First-principles data

formula  space group  system  theory  remark  disordering temperature T_dis (MLIP-CE) [K]  T for full site disorder (MLIP-based CE) [K]
LaScSb  I4/mmm  pair: La Sc  PET-OMATPES, in a cluster expansion on structures that the potential relaxed and DFT didn't  or higher  4000  4000